rev-vdW-DF2 predicts that Al–Cl bond cleavage (Al(N(CH3)2)2Cl* → Al(N(CH3)2)2* + Cl*) on the Al termination of γ-TiAl(110) (remark: this method missed its lab check) has an activation barrier from the adsorbed reactant of 0.40 eV and an energy of the transition state relative to the gas-phase reactant of -2.44 eV.

r2SCAN+rVV10//rev-vdW-DF2 gives dissociation of adsorbed SiH4 into SiH3* and H* on Si-terminated TaSi2(10-12) (remark: the same calculation in rev-vdW-DF2 missed its lab check) an activation barrier from the adsorbed reactant of 0.06 eV and an energy of the transition state relative to the gas-phase reactant of -0.85 eV.

optB88-vdW//rev-vdW-DF2 gives the reaction CHC* → CH* + C* on Si-terminated HfSi(210) (axes b < c < a) (remark: the same calculation in rev-vdW-DF2 missed its lab check; the surface itself rearranges) an activation barrier from the adsorbed reactant of 1.46 eV.

rev-vdW-DF2 predicts that the reaction CH3NH2* → CH2NH2* + H* on Ru/Si-terminated CsCl-type RuSi(110) (remark: this method missed its lab check) has an activation barrier from the adsorbed reactant of 1.22 eV and an energy of the transition state relative to the gas-phase reactant of 0.05 eV.

optB88-vdW//rev-vdW-DF2 gives the reaction cyclo[CH2CH2CH2CH2CH2CH2CH2CH2]* → cyclo[CH2CH2CH2CH2CH2CH2CH2CH]* + H* on Ru(0001) (remark: the same calculation in rev-vdW-DF2 missed its lab check) an activation barrier from the adsorbed reactant of 0.84 eV and an energy of the transition state relative to the gas-phase reactant of -0.12 eV.

rev-vdW-DF2 predicts that the reaction Ir(CH2CHCH2)(CO)3* → Ir(CO)3* + CH2CHCH2* on Ir(111) (remark: this method missed its lab check; a bond is so stretched that an adsorbate may be little more than its pieces; a ligand is bound by another atom than usual; it probably has a faster way to split) has an activation barrier from the adsorbed reactant of 0.57 eV.

r2SCAN+rVV10//rev-vdW-DF2 gives AlH(CH3)* dissociation to Al(CH3)* + H* on the NiAl(110) surface exposing both Al and Ni (remark: the same calculation in rev-vdW-DF2 missed its lab check) an activation barrier from the adsorbed reactant of 0.08 eV.

r2SCAN+rVV10//rev-vdW-DF2 predicts that the elementary step Ti(NH)I2* → TiI2* + NH* on TiN(100) with mixed N/Ti termination (remark: the same calculation in rev-vdW-DF2 missed its lab check; the saddle has no imaginary mode on a rigid slab) has an activation barrier from the adsorbed reactant of 2.52 eV.

r2SCAN+rVV10//rev-vdW-DF2 gives the reaction cyclo[CH(O)CH2CHCHCHCH2CH2CH]* → cyclo[CH(O)CH2CHCHCHCHCH2CH]* + H* on Cu(111) (remark: the same calculation in rev-vdW-DF2 missed its lab check) an activation barrier from the adsorbed reactant of 0.67 eV.

r2SCAN+rVV10//rev-vdW-DF2 gives CH2NH2* → CHNH2* + H* on Mo(321) (remark: the same calculation in rev-vdW-DF2 missed its lab check) an activation barrier from the adsorbed reactant of 0.80 eV.

r2SCAN+rVV10//rev-vdW-DF2 gives SiIN(C(CH3)(NCH3))(CH3)* → Me-amd* + SiI* on Ni-terminated δ-Ni2Si(100) (b < a < c) (Me-amd: N,N'-dimethylacetamidinate) (remark: the same calculation in rev-vdW-DF2 missed its lab check; an adsorbate has partly split) an activation barrier from the adsorbed reactant of 0.76 eV.

optB88-vdW//rev-vdW-DF2 predicts that the surface reaction Mo(NH2)F6(ads) → Mo(NH)F6(ads) + H(ads) on the Mo/N-terminated (001) plane of β-Mo2N (remark: the same calculation in rev-vdW-DF2 missed its lab check) has an activation barrier from the adsorbed reactant of 1.28 eV.

r2SCAN+rVV10//rev-vdW-DF2 predicts that the dissociation of CH2OH* into HCHO* and H* on Si-terminated hexagonal MoSi2(10-11) (remark: the same calculation in rev-vdW-DF2 missed its lab check; the surface itself rearranges) has an activation barrier from the adsorbed reactant of 0.78 eV.

optB88-vdW//rev-vdW-DF2 gives dissociation of adsorbed CH3CH2CH2CH2 into CH3CH2CH2CH* and H* on Al-terminated Al3Ti(110) (remark: the same calculation in rev-vdW-DF2 missed its lab check) an activation barrier from the adsorbed reactant of 1.15 eV.

RPBE//rev-vdW-DF2 gives the reaction SiH3Cl* → SiH3* + Cl* on Si-terminated tetragonal WSi2(112) (remark: the reactant is unbound in this method, so this means little) an activation barrier from the adsorbed reactant of 0.45 eV.

r2SCAN+rVV10//rev-vdW-DF2 gives the reaction CH3C(CH2)(CH3)NH2* → CH3C(CH)(CH3)NH2* + H* on Rh(111) (remark: the same calculation in rev-vdW-DF2 missed its lab check; the slab's lower magnetic state isn't used) an activation barrier from the adsorbed reactant of 0.29 eV.

r2SCAN+rVV10//rev-vdW-DF2 predicts that Si(CH3)3* → Si(CH3)2* + CH3* on W(110) (remark: the same calculation in rev-vdW-DF2 missed its lab check) has an activation barrier from the adsorbed reactant of 0.51 eV.

RPBE//rev-vdW-DF2 gives the reaction AlCl2* → AlCl* + Cl* on Al-terminated RuAl(100) an activation barrier from the adsorbed reactant of 0.41 eV.

RPBE//rev-vdW-DF2 gives the reaction Sc(C2H5)Br2* → Sc(C2H4)Br2* + H* on Al/Sc-terminated Al3Sc(111) (remark: the barrier may be too low, as DFT didn't follow the whole path) an activation barrier from the adsorbed reactant of 0.80 eV.

optB88-vdW//rev-vdW-DF2 gives the reaction Ti(C6H6)2* → Ti(cyclo[CCHCHCHCHCH])(C6H6)* + H* on Si-terminated C49-TiSi2(021) (axes a < c < b) (remark: the same calculation in rev-vdW-DF2 missed its lab check) an activation barrier from the adsorbed reactant of 0.55 eV and an energy of the transition state relative to the gas-phase reactant of -0.46 eV.

rev-vdW-DF2 gives CH3CH2CH* dissociation to CH3CH2C* + H* on the NiSi(111) surface exposing both Ni and Si (remark: this method missed its lab check) an activation barrier from the adsorbed reactant of 1.16 eV.

rev-vdW-DF2 gives the elementary step SiHN(CH3)2* + * → N(CH3)2* + SiH* on Si-terminated CoSi2(111) (remark: this method missed its lab check) an activation barrier from the adsorbed reactant of 0.45 eV.

RPBE//rev-vdW-DF2 predicts that CHCHCH* dissociation into C2H2* and CH* on the Al-terminated θ-CuAl2(001) surface (remark: a much lower path may exist) has an activation barrier from the adsorbed reactant of 1.75 eV.

optB88-vdW//rev-vdW-DF2 predicts that the reaction SiH3CH3* → CH3* + SiH3* on Sc/Si-terminated ScSi(010) (axes c < a < b) (remark: the same calculation in rev-vdW-DF2 missed its lab check) has an activation barrier from the adsorbed reactant of 0.54 eV and an energy of the transition state relative to the gas-phase reactant of -0.59 eV.

optB88-vdW//rev-vdW-DF2 predicts that N2* dissociation into 2 N* on the Si-terminated IrSi(011) surface (lattice parameters b < a < c) (remark: the same calculation in rev-vdW-DF2 missed its lab check; a much lower path may exist) has an activation barrier from the adsorbed reactant of 3.10 eV and an energy of the transition state relative to the gas-phase reactant of 2.96 eV.